Q: What does rev-vdW-DF2//r2SCAN+rVV10 give for TiF4/monolayer MoS2, freestanding (coverage 0.72 per nm², intact) (remark: not checked against measurements)?
A: The adsorption energy E_ads (negative = exothermic) is -0.25 eV.

Task: estimate the rev-vdW-DF2 result for Rh(CH2CHCH2)3 adsorbed on Rh(111) with an O precoverage of 10.2 nm⁻² (1.57 nm² cell) (remark: this method missed its lab check on clean surfaces).
Answer: E_ads (negative if bound) -1.32 eV